ScOsB2 (Pnma): calculated and measured properties

Band gap
- measured: 0 eV (B2LuRu type, a metal, no gap)
- calculated, r²SCAN+rVV10: 0.00 eV
- calculated, DFT (PBE): 0.00 eV
- calculated, r2SCAN meta-GGA: 0.00 eV

Superconducting temperature
- measured: 1.34 K (B2LuRu type)
- calculated, isotropic Eliashberg theory in r²SCAN: 2.9 K
- calculated, anisotropic Eliashberg theory in r²SCAN: 3.2 K